First-principles data

When a zinc vacancy next to a nitrogen substitutional on oxygen in zinc oxide (ZnO) (charge -2, spin 1/2, about Cs symmetry, nucleus: Zn with 1 N at 1.90 Å and 3 O at 1.98 to 2.03 Å, 1.9 Å from the atom with the most spin, mean of 2 alike) is calculated with DD-PBE0 on HSE06 geometries, the quadrupole coupling eQVzz/h of ⁶⁷Zn is -23.3 MHz and the net spin on the atom (in its Voronoi cell) is 0.013 electrons.

We ran DFT-HSE06 on a technetium substitutional on gallium in monoclinic IGZO (InGaZnO₄) in #10 (Ga and Zn ordered in rows, charge +2, spin 1, about Cs symmetry, nucleus: Zn with 4 O at 1.93 to 2.05 Å, 3.29 Å from the atom with the most spin, mean of 2 alike) and found that its quadrupole coupling eQVzz/h of ⁶⁷Zn is 12.8 MHz, its field-gradient asymmetry η is 0.68, its net spin on the atom (in its Voronoi cell) is 0.004 electrons, its net s spin on the atom (in its PAW sphere) is 0.002 electrons and its net p spin on the atom (in its PAW sphere) is 0.001 electrons.